Computed values

With r2SCAN meta-GGA, we obtain for YInAlGaO₆ in R3 (+1% (0001) biaxial strain, out-of-plane dimension fixed) (remark: doubtful) a hole effective mass m_h* harmonically averaged over directions of 2.112 m₀.